First-principles data

Li3MgNpO6 [C2]; DFT-r2SCAN; cohesive energy 5.08 eV/atom
CaN2 [R-3m]; DFT-r2SCAN; cohesive energy 4.42 eV/atom